Relaxed structures from a DFT study of these cases:
- the reaction Y(HCOO)* + F* + HCOOH(g) → Y(HCOO)2* + HF(g) at a top Y atom (originally bonded to 8 F) on YF3(010)
- the reaction Y(HCOO)2* + F* → Y vacancy + YF(HCOO)2(g) at a top Y atom (originally bonded to 8 F) on YF3(010)
- the reaction Y* + 3 F* → Y vacancy + YF3(g) at a top Y atom (originally bonded to 8 F) on YF3(010)
- the reaction Y* + 3 F* + 2 HCOOH(g) → Y vacancy + YF(HCOO)2(g) + 2 HF(g) at a top Y atom (originally bonded to 8 F) on YF3(010)
- the etch reaction YF3(s) + 2 HCOOH(g) → YF(HCOO)2(g) + 2 HF(g) of bulk YF3 (Pnma)
- a top Y atom (originally bonded to 8 F) carrying 1 HCOO (the surface has 1 F fewer) on YF3(010)
- a top Y atom (originally bonded to 8 F) carrying 2 HCOO (the surface has 2 F fewer) on YF3(010)

They can include metastable forms and reference structures, such as a clean host or a free molecule. Learned potentials proposed many of the starting structures, and made any amorphous part.

A slab (C2F106H2O4Y36), relaxed in r2SCAN+rVV10 with the first 36 atoms held:
150
Lattice="13.0249 0 0 4.3416 12.7437 0 0 0 30" pbc="T T F"
F 1.567 1.014 6
F 5.909 1.014 6
F 10.25 1.014 6
F 4.946 4.2 6
F 9.287 4.2 6
F 13.629 4.2 6
F 5.909 7.386 6
F 10.25 7.386 6
F 14.592 7.386 6
F 4.946 10.572 6
F 9.287 10.572 6
F 13.629 10.572 6
F 3.89 0.137 7.216
F 8.231 0.137 7.216
F 12.573 0.137 7.216
F 2.623 3.323 7.216
F 6.965 3.323 7.216
F 11.306 3.323 7.216
F 3.889 6.509 7.216
F 8.231 6.509 7.216
F 12.573 6.509 7.216
F 6.965 9.695 7.216
F 11.306 9.695 7.216
F 15.648 9.695 7.216
Y 4.694 2.387 7.258
Y 9.035 2.386 7.258
Y 13.377 2.387 7.258
Y 6.161 5.572 7.258
Y 10.502 5.572 7.258
Y 14.844 5.572 7.258
Y 4.694 8.758 7.258
Y 9.035 8.758 7.258
Y 13.377 8.758 7.258
Y 6.161 11.944 7.258
Y 10.502 11.944 7.258
Y 14.844 11.944 7.258
F 1.621 1.061 8.569
F 5.961 1.058 8.57
F 10.3 1.056 8.569
F 4.897 4.245 8.569
F 9.238 4.244 8.574
F 13.577 4.244 8.574
F 5.959 7.425 8.572
F 10.3 7.425 8.581
F 14.641 7.43 8.572
F 4.897 10.613 8.571
F 9.233 10.616 8.569
F 13.576 10.61 8.576
F 3.82 2.147 9.391
F 8.162 2.145 9.39
F 12.502 2.141 9.389
F 2.699 5.335 9.385
F 7.038 5.325 9.398
F 11.378 5.329 9.402
F 3.824 8.513 9.388
F 8.155 8.515 9.382
F 12.5 8.505 9.404
F 7.03 11.703 9.382
F 11.37 11.692 9.392
F 15.723 11.699 9.382
Y 2.459 0.838 10.678
Y 6.803 0.83 10.677
Y 11.138 0.824 10.677
F 1.787 3.048 10.685
F 6.134 3.049 10.689
F 10.48 3.039 10.683
Y 4.058 4.024 10.677
Y 8.406 4.02 10.695
Y 12.728 4.016 10.688
F 4.723 6.234 10.696
F 9.063 6.235 10.698
F 13.406 6.221 10.703
Y 6.806 7.202 10.681
Y 11.148 7.195 10.722
Y 15.479 7.219 10.683
F 6.145 9.42 10.688
F 10.469 9.411 10.706
F 14.828 9.423 10.679
Y 4.055 10.391 10.681
Y 8.387 10.398 10.667
Y 12.731 10.374 10.707
F 4.719 12.606 10.681
F 9.047 12.615 10.676
F 13.398 12.595 10.681
F 8.158 2.135 11.967
F 12.506 2.124 11.971
F 3.802 2.16 11.986
F 2.674 5.32 11.951
F 7.047 5.33 11.993
F 11.377 5.299 11.994
F 3.841 8.514 11.971
F 8.192 8.507 11.954
F 12.505 8.498 11.994
F 7.013 11.704 11.963
F 11.362 11.706 11.971
F 15.715 11.689 11.965
F 10.297 1.045 12.784
F 1.625 1.056 12.799
F 5.941 1.062 12.787
F 9.248 4.228 12.813
F 13.569 4.208 12.841
F 4.876 4.261 12.8
F 6.001 7.443 12.807
F 14.68 7.463 12.804
F 4.883 10.616 12.803
F 13.57 10.597 12.812
F 9.183 10.656 12.784
F 10.327 7.392 12.874
Y 14.884 5.595 14.049
F 8.205 0.147 14.135
F 12.577 0.134 14.133
Y 13.36 2.34 14.086
Y 4.686 2.4 14.108
Y 9.007 2.358 14.1
F 6.927 3.305 14.118
Y 6.188 5.575 14.114
F 3.931 6.496 14.095
F 12.643 6.475 14.063
Y 4.685 8.753 14.11
Y 9.021 8.784 14.056
F 6.962 9.698 14.129
F 11.255 9.748 14.052
Y 6.165 11.933 14.105
Y 14.837 11.93 14.097
Y 10.49 11.952 14.099
F 3.875 0.147 14.158
F 2.576 3.334 14.195
F 11.301 3.255 14.154
Y 10.547 5.509 14.198
F 8.275 6.532 14.213
Y 13.343 8.742 14.22
F 15.657 9.696 14.197
F 1.546 1.005 15.375
F 5.894 1.027 15.366
F 10.24 0.995 15.361
F 9.192 4.145 15.352
F 4.945 4.214 15.368
F 14.692 7.309 15.367
F 5.9 7.384 15.376
F 4.969 10.567 15.376
F 9.281 10.563 15.37
F 13.625 10.64 15.373
O 13.612 4.226 15.594
O 10.229 7.519 15.59
O 11.669 5.144 16.234
O 12.221 8.315 16.227
C 12.802 4.723 16.465
C 11.084 7.919 16.47
H 13.179 4.761 17.499
H 10.742 7.891 17.514

A slab (C2F106H2O4Y36), relaxed in r2SCAN+rVV10 with the first 36 atoms held:
150
Lattice="13.0249 0 0 4.3416 12.7437 0 0 0 30" pbc="T T F"
F 1.567 1.014 6
F 5.909 1.014 6
F 10.25 1.014 6
F 4.946 4.2 6
F 9.287 4.2 6
F 13.629 4.2 6
F 5.909 7.386 6
F 10.25 7.386 6
F 14.592 7.386 6
F 4.946 10.572 6
F 9.287 10.572 6
F 13.629 10.572 6
F 3.89 0.137 7.216
F 8.231 0.137 7.216
F 12.573 0.137 7.216
F 2.623 3.323 7.216
F 6.965 3.323 7.216
F 11.306 3.323 7.216
F 3.889 6.509 7.216
F 8.231 6.509 7.216
F 12.573 6.509 7.216
F 6.965 9.695 7.216
F 11.306 9.695 7.216
F 15.648 9.695 7.216
Y 4.694 2.387 7.258
Y 9.035 2.386 7.258
Y 13.377 2.387 7.258
Y 6.161 5.572 7.258
Y 10.502 5.572 7.258
Y 14.844 5.572 7.258
Y 4.694 8.758 7.258
Y 9.035 8.758 7.258
Y 13.377 8.758 7.258
Y 6.161 11.944 7.258
Y 10.502 11.944 7.258
Y 14.844 11.944 7.258
F 1.619 1.061 8.569
F 5.964 1.058 8.567
F 10.302 1.057 8.571
F 4.897 4.246 8.57
F 9.238 4.244 8.577
F 13.577 4.243 8.572
F 5.96 7.425 8.571
F 10.301 7.428 8.578
F 14.64 7.429 8.575
F 4.896 10.61 8.572
F 9.232 10.616 8.568
F 13.578 10.61 8.577
F 3.823 2.145 9.386
F 8.164 2.149 9.389
F 12.498 2.143 9.39
F 2.696 5.335 9.392
F 7.043 5.327 9.398
F 11.375 5.328 9.398
F 3.822 8.506 9.394
F 8.157 8.513 9.382
F 12.5 8.511 9.401
F 7.029 11.704 9.381
F 11.374 11.691 9.389
F 15.723 11.697 9.382
Y 2.459 0.84 10.68
Y 6.804 0.829 10.668
Y 11.147 0.823 10.678
F 1.792 3.046 10.678
F 10.472 3.046 10.7
F 6.145 3.054 10.685
Y 4.055 4.022 10.681
Y 8.406 4.024 10.698
Y 12.733 4.015 10.685
F 4.73 6.231 10.697
F 9.07 6.232 10.702
F 13.394 6.226 10.693
Y 6.803 7.203 10.678
Y 11.152 7.204 10.705
Y 15.472 7.209 10.7
F 6.144 9.418 10.686
F 10.466 9.413 10.7
F 14.827 9.419 10.685
Y 4.052 10.384 10.682
Y 8.384 10.398 10.665
Y 12.737 10.377 10.71
F 4.716 12.605 10.68
F 9.052 12.609 10.673
F 13.402 12.598 10.681
F 3.825 2.145 11.969
F 8.17 2.134 11.957
F 12.494 2.136 11.979
F 2.691 5.321 11.97
F 7.06 5.34 11.994
F 11.362 5.307 11.987
F 3.833 8.505 11.982
F 8.187 8.505 11.956
F 12.498 8.5 11.996
F 7.012 11.706 11.962
F 11.363 11.705 11.965
F 15.719 11.686 11.963
F 10.304 1.03 12.788
F 1.621 1.068 12.794
F 5.966 1.067 12.784
F 4.905 4.25 12.79
F 13.573 4.23 12.794
F 6.008 7.447 12.809
F 14.642 7.432 12.809
F 4.884 10.611 12.8
F 13.577 10.598 12.815
F 9.182 10.655 12.779
F 9.22 4.23 12.893
F 10.319 7.41 12.862
F 11.256 9.761 14.05
F 3.889 0.146 14.148
F 8.214 0.132 14.125
F 12.586 0.132 14.144
Y 8.991 2.299 14.08
Y 4.702 2.395 14.1
Y 13.374 2.385 14.109
F 2.646 3.316 14.138
F 6.96 3.319 14.121
Y 6.175 5.576 14.109
Y 10.563 5.552 14.149
Y 14.866 5.565 14.102
F 3.944 6.487 14.115
F 12.599 6.464 14.137
Y 4.687 8.751 14.116
Y 9.011 8.799 14.059
F 6.959 9.706 14.13
Y 10.488 11.949 14.092
Y 14.868 11.913 14.1
Y 6.155 11.951 14.101
F 11.265 3.297 14.17
F 8.309 6.47 14.247
Y 13.35 8.745 14.227
F 15.665 9.699 14.186
F 14.711 7.345 15.348
F 1.565 1.015 15.368
F 5.92 1.023 15.36
F 10.243 0.987 15.364
F 4.97 4.205 15.37
F 13.663 4.171 15.358
F 5.932 7.391 15.371
F 4.963 10.57 15.372
F 9.276 10.571 15.368
F 13.644 10.641 15.377
O 10.229 7.572 15.574
O 9.162 3.946 15.674
O 12.226 8.34 16.23
O 10.93 5.023 16.436
C 11.084 7.953 16.464
C 10.002 4.219 16.605
H 10.738 7.915 17.506
H 9.872 3.72 17.575

A slab (C2F106H2O4Y36), relaxed in r2SCAN+rVV10 with the first 36 atoms held:
150
Lattice="13.0249 0 0 4.3416 12.7437 0 0 0 30" pbc="T T F"
F 1.567 1.014 6
F 5.909 1.014 6
F 10.25 1.014 6
F 4.946 4.2 6
F 9.287 4.2 6
F 13.629 4.2 6
F 5.909 7.386 6
F 10.25 7.386 6
F 14.592 7.386 6
F 4.946 10.572 6
F 9.287 10.572 6
F 13.629 10.572 6
F 3.89 0.137 7.216
F 8.231 0.137 7.216
F 12.573 0.137 7.216
F 2.623 3.323 7.216
F 6.965 3.323 7.216
F 11.306 3.323 7.216
F 3.889 6.509 7.216
F 8.231 6.509 7.216
F 12.573 6.509 7.216
F 6.965 9.695 7.216
F 11.306 9.695 7.216
F 15.648 9.695 7.216
Y 4.694 2.387 7.258
Y 9.035 2.386 7.258
Y 13.377 2.387 7.258
Y 6.161 5.572 7.258
Y 10.502 5.572 7.258
Y 14.844 5.572 7.258
Y 4.694 8.758 7.258
Y 9.035 8.758 7.258
Y 13.377 8.758 7.258
Y 6.161 11.944 7.258
Y 10.502 11.944 7.258
Y 14.844 11.944 7.258
F 1.619 1.061 8.569
F 5.962 1.057 8.569
F 10.303 1.058 8.57
F 4.899 4.246 8.574
F 9.234 4.245 8.575
F 13.578 4.242 8.57
F 5.958 7.424 8.577
F 10.303 7.431 8.573
F 14.639 7.426 8.576
F 4.894 10.611 8.572
F 9.232 10.615 8.568
F 13.579 10.613 8.576
F 3.821 2.149 9.389
F 8.164 2.142 9.39
F 12.5 2.143 9.39
F 2.695 5.329 9.399
F 7.039 5.329 9.403
F 11.379 5.33 9.388
F 3.817 8.508 9.393
F 8.157 8.508 9.388
F 12.504 8.516 9.391
F 7.027 11.702 9.379
F 11.378 11.693 9.389
F 15.719 11.698 9.385
Y 2.458 0.839 10.677
Y 6.802 0.824 10.675
Y 11.144 0.828 10.678
F 1.788 3.046 10.686
F 6.147 3.045 10.682
F 10.47 3.049 10.693
Y 4.068 4.024 10.697
Y 8.386 4.022 10.69
Y 12.737 4.015 10.677
F 4.723 6.232 10.698
F 9.075 6.231 10.709
F 13.394 6.226 10.69
Y 6.798 7.194 10.706
Y 11.157 7.218 10.679
Y 15.475 7.204 10.7
F 6.139 9.414 10.692
F 10.474 9.419 10.692
F 14.828 9.419 10.686
Y 4.049 10.384 10.68
Y 8.381 10.395 10.665
Y 12.743 10.382 10.707
F 4.709 12.609 10.678
F 9.054 12.604 10.669
F 13.403 12.602 10.686
F 3.821 2.137 11.967
F 8.166 2.132 11.971
F 12.487 2.148 11.984
F 2.698 5.317 11.982
F 7.057 5.325 12.01
F 11.351 5.316 11.962
F 3.825 8.502 11.979
F 8.192 8.513 11.958
F 12.52 8.502 11.98
F 7.012 11.705 11.957
F 11.371 11.699 11.971
F 15.71 11.693 11.967
F 5.954 1.046 12.786
F 1.609 1.061 12.788
F 10.306 1.05 12.794
F 4.924 4.231 12.809
F 9.218 4.222 12.849
F 13.555 4.247 12.798
F 6.001 7.433 12.824
F 14.638 7.415 12.819
F 10.364 7.45 12.836
F 4.875 10.616 12.794
F 13.571 10.603 12.818
F 9.194 10.652 12.782
Y 10.534 5.569 14.048
F 3.878 0.12 14.149
F 12.569 0.143 14.148
F 8.217 0.157 14.127
Y 9.014 2.333 14.084
Y 4.682 2.374 14.101
Y 13.373 2.388 14.107
F 2.594 3.289 14.113
Y 14.879 5.553 14.111
F 8.352 6.562 14.107
Y 4.685 8.749 14.107
Y 9.012 8.794 14.056
F 6.977 9.732 14.118
F 11.254 9.728 14.057
Y 6.147 11.949 14.096
Y 10.497 11.941 14.1
Y 14.855 11.923 14.102
F 6.966 3.247 14.174
F 11.255 3.347 14.179
Y 6.193 5.563 14.222
F 12.576 6.442 14.156
F 3.933 6.493 14.158
Y 13.354 8.742 14.218
F 15.644 9.695 14.188
F 1.558 1.017 15.365
F 5.893 0.989 15.374
F 10.235 1.01 15.366
F 4.852 4.157 15.351
F 13.634 4.181 15.375
F 14.676 7.329 15.361
F 5.932 7.466 15.37
F 9.302 10.54 15.386
F 4.956 10.573 15.362
F 13.622 10.646 15.372
O 9.288 4.236 15.594
O 10.258 7.405 15.603
O 7.336 5.144 16.229
O 12.204 8.336 16.225
C 8.445 4.682 16.471
C 11.093 7.882 16.473
H 8.78 4.626 17.518
H 10.746 7.866 17.517

A slab (C2F106H2O4Y36), relaxed in r2SCAN+rVV10 with the first 36 atoms held:
150
Lattice="13.0249 0 0 4.3416 12.7437 0 0 0 30" pbc="T T F"
F 1.567 1.014 6
F 5.909 1.014 6
F 10.25 1.014 6
F 4.946 4.2 6
F 9.287 4.2 6
F 13.629 4.2 6
F 5.909 7.386 6
F 10.25 7.386 6
F 14.592 7.386 6
F 4.946 10.572 6
F 9.287 10.572 6
F 13.629 10.572 6
F 3.89 0.137 7.216
F 8.231 0.137 7.216
F 12.573 0.137 7.216
F 2.623 3.323 7.216
F 6.965 3.323 7.216
F 11.306 3.323 7.216
F 3.889 6.509 7.216
F 8.231 6.509 7.216
F 12.573 6.509 7.216
F 6.965 9.695 7.216
F 11.306 9.695 7.216
F 15.648 9.695 7.216
Y 4.694 2.387 7.258
Y 9.035 2.386 7.258
Y 13.377 2.387 7.258
Y 6.161 5.572 7.258
Y 10.502 5.572 7.258
Y 14.844 5.572 7.258
Y 4.694 8.758 7.258
Y 9.035 8.758 7.258
Y 13.377 8.758 7.258
Y 6.161 11.944 7.258
Y 10.502 11.944 7.258
Y 14.844 11.944 7.258
F 1.621 1.062 8.569
F 5.961 1.058 8.566
F 10.306 1.059 8.57
F 4.899 4.246 8.575
F 9.237 4.246 8.577
F 13.577 4.245 8.572
F 5.959 7.422 8.578
F 10.3 7.427 8.577
F 14.642 7.427 8.573
F 4.895 10.613 8.571
F 9.231 10.613 8.569
F 13.578 10.613 8.569
F 8.16 2.146 9.387
F 12.505 2.146 9.395
F 3.822 2.15 9.391
F 2.695 5.327 9.396
F 7.041 5.325 9.409
F 11.378 5.333 9.397
F 3.82 8.513 9.385
F 8.156 8.505 9.39
F 12.5 8.512 9.389
F 7.026 11.7 9.383
F 11.375 11.695 9.379
F 15.719 11.697 9.385
Y 2.46 0.84 10.678
Y 6.798 0.827 10.668
Y 11.15 0.83 10.679
F 6.145 3.048 10.691
F 10.472 3.044 10.691
F 1.789 3.051 10.694
Y 4.066 4.027 10.7
Y 8.396 4.02 10.703
Y 12.736 4.023 10.686
F 4.723 6.235 10.69
F 9.073 6.23 10.71
F 13.397 6.236 10.697
Y 2.465 7.202 10.683
Y 6.802 7.188 10.71
Y 11.142 7.206 10.7
F 6.144 9.413 10.695
F 10.473 9.413 10.687
F 14.827 9.417 10.685
Y 4.055 10.388 10.679
Y 8.38 10.387 10.668
Y 12.737 10.392 10.675
F 4.714 12.612 10.676
F 9.054 12.6 10.666
F 13.406 12.601 10.67
F 3.824 2.142 11.966
F 8.169 2.114 11.957
F 12.486 2.157 11.993
F 2.694 5.331 11.986
F 7.071 5.323 12.022
F 11.354 5.312 11.982
F 3.844 8.503 11.967
F 8.189 8.502 11.969
F 12.517 8.52 11.964
F 7.025 11.707 11.964
F 11.375 11.695 11.959
F 15.725 11.693 11.968
F 5.955 1.044 12.775
F 10.308 1.028 12.793
F 1.607 1.065 12.787
F 4.906 4.262 12.809
F 13.55 4.27 12.808
F 6 7.412 12.832
F 14.665 7.435 12.799
F 4.885 10.625 12.788
F 9.221 10.628 12.775
F 13.586 10.622 12.787
F 9.232 4.197 12.865
F 10.359 7.438 12.872
F 3.878 0.14 14.135
F 8.219 0.107 14.13
Y 8.984 2.294 14.076
Y 4.68 2.387 14.091
Y 13.377 2.403 14.115
F 6.915 3.232 14.126
F 2.589 3.308 14.104
Y 10.552 5.527 14.137
Y 14.865 5.578 14.119
F 12.564 6.552 14.11
Y 4.709 8.754 14.098
Y 9.016 8.795 14.083
Y 13.382 8.765 14.086
F 6.969 9.729 14.115
F 11.309 9.731 14.124
F 15.652 9.685 14.14
Y 10.487 11.949 14.091
Y 14.873 11.915 14.108
Y 6.151 11.958 14.098
F 12.574 0.145 14.152
F 11.26 3.317 14.211
Y 6.207 5.555 14.243
F 3.892 6.536 14.203
F 8.365 6.533 14.18
F 4.836 4.167 15.35
F 1.564 1.027 15.365
F 5.903 1 15.361
F 10.222 0.964 15.366
F 13.643 4.213 15.363
F 14.557 7.39 15.376
F 5.942 7.467 15.372
F 4.945 10.581 15.356
F 9.268 10.595 15.355
F 13.641 10.56 15.369
O 9.117 4.039 15.562
O 10.266 7.642 15.621
O 7.287 5.106 16.275
C 8.327 4.48 16.477
O 11.084 5.779 16.456
C 10.712 6.952 16.601
H 8.631 4.274 17.514
H 10.762 7.436 17.587
